A Cl atom (bonded to Ga of the surface) of reacted BCl3 (split into BCl2 (on N) and Cl (on Ga)) on bare GaN (10-10) substrate (1.01 nm⁻² coverage) was studied in PBEsol ΔSCF on r2SCAN+rVV10 geometries (remark: not checked against measurements; other products may be lower), where its Cl 2p3/2 binding energy minus that of Cl bonded to B in gaseous BCl3 equals -3.92 eV.